a-SiO2 with an OH site density of 4.1 sites/nm², reaction O-H* + WF6 → O-WF5* + HF, 1.45 nm² cell, gas at 10 Pa | transition-state theory on optB88-vdW//r2SCAN+rVV10 (remark: r2SCAN+rVV10 missed its lab check on sticking probabilities; one patch of a glass that a learned potential made; the slab has a lower form) | Arrhenius activation energy of the reaction from the adsorbed state at 250 °C: 0.67 eV | log10(k/s⁻¹) from the adsorbed state at 250 °C: 4.1 | log kb (base 10, backward reaction, s⁻¹) at 250 °C: 12.1 | log10 of the fraction of impinging molecules that react at 250 °C: -6.3